Sc4P2SeS in C2/c / SG4 (remark: doubtful: it includes the strain energy of another functional's geometry) / alloy formation enthalpy from the Pmmn parent compounds Sc2PSe and Sc2PS: 2.871 meV atom⁻¹
Sc8P4SeS3 in Fmm2 / HSEsol (remark: doubtful: it includes the strain energy of another functional's geometry) / alloy formation enthalpy from the Pmmn parent compounds Sc2PSe and Sc2PS: 3.349 meV atom⁻¹